Calculated properties

## Al2SeS in R3m, sheet, 4 layers
r2SCAN+D4 results
IP: 5.85 eV

## Ga2AlAs2Sb in No. 31, (100) face, 6.2 Å film
DFT (PBEsol) results
IP: 4.99 eV

## CdZnSeTe in P3m1, (11-20) surface, 8.6 Å film
DFT (PBEsol) results
IP: 5.58 eV

## H2Cd2O2BrCl in No. 156, (11-20) face, 5.5 Å film
DFT (PBEsol) results
IP: 6.88 eV

## Ga3P2As in No. 8, (010) face, 5.8 Å film
PBE+D3(BJ) results
IP: 5.32 eV

## ordered GaP0.5As0.25Sb0.25 in No. 160, (11-20) face, 10.2 Å film
PBE0 results
IP: 5.54 eV

## In2PAs in I-42d, (110) surface, 8.6 Å film
optB88-vdW results
IP: 5.13 eV

## rutile HfO2, (001) face, 4.8 Å film
DFT (PBE) results
IP: 4.72 eV

## rock-salt AgI, (110) face, 12.7 Å film
DFT-LDA results
IP: 5.13 eV

## ordered In0.5Ga0.5P0.5As0.5 in No. 160, (11-20) face, 8.3 Å film
HSE06 hybrid DFT results
IP: 5.49 eV

## stishovite (SiO2), (110) face, 6.0 Å film
DFT (PBE) results
IP: 8.12 eV
experiment: SiO2 (amorphous): ionisation energy 9.4 eV

## gallium sulfide GaS, selenium replacing sulfur in a sheet, 1 in 18
DFT (PBEsol) results
IP: 6.27 eV